Calculated properties

YZr2Rh in P4mm / r2SCAN / Y local moment: 0.17 μ_B
Ti5CrFe4 in #123 / r2SCAN / Cr local moment: 1.90 μ_B